Computed values

| Compound | Case | Theory | Remark | Direction-averaged hole mass mh (harmonic mean) [mₑ] |
|---|---|---|---|---|
| Sb2Se2S | 2D sheet | PBEsol | doubtful | 0.575 |